First-principles data

When Hg3Se2Te [Imm2] is calculated with SevenNet-l3i5 (machine-learned potential), the E_f is -0.2 eV/atom.
When La4Hf3TiO14 [R-3m] is calculated with PW91, the E_f is -3.6 eV/atom.
When AgCu [C2/m] is calculated with PBEsol, the E_f is 0.1 eV/atom.
When Cs2SiAs2 [Ibam] is calculated with PBEsol, the E_f is -0.5 eV/atom.
When tetragonal SnP is calculated with RPBE, the E_f is 0.0 eV/atom.
We ran AM05 on WTiO4 [P-42_1m] (remark: doubtful: it includes the strain energy of another functional's geometry) and found that its E_f is -2.5 eV/atom.
We ran PBE on Al3InSb3N [R3m] and found that its E_f is -0.1 eV/atom.
We ran PBE on In4SbAsP2 [P-42m] and found that its E_f is -0.2 eV/atom.
We ran WC on alpha-quartz SiO2 [P3221] and found that its E_f is -2.7 eV/atom. Experimentally, it has a formation enthalpy of -910 kJ/mol, or -3.14 eV/atom (α quartz, 298 K).
When an isolated sheet of TaSnTe4 [P2/m] (thickness 1 layer) is calculated with PBE+D3(BJ), the E_f is -0.1 eV/atom.
We ran PET-OMat-S (machine-learned potential) on MnHgTe2 [R3m] (remark: not the ground state) and found that its E_f is -0.1 eV/atom.
When SnPbSi2Ge4 [I-4] is calculated with PET-OMAD-S (machine-learned potential), the E_f is 0.1 eV/atom.